Simulation summary

a learned potential predicts that melt-quenched amorphous Ga–Si–Te–Se (5 at.% Ga, 14 at.% Si, 72.1 at.% Te and 8.9 at.% Se) has a mass density (ρ) of 4.956 g/cm3, a number of atoms per unit volume of 28.038 atoms/nm³ and an average coordination number Z of 2.538.